{"compound": "H|Ge1Si1|Cl at −1.5% strain with 17×10¹² holes per cm²", "method": "Quantum ESPRESSO (PBE, charged gate)", "Stark shift of the gap [meV]": 40, "capacitance-equivalent thickness [nm]": 1.67}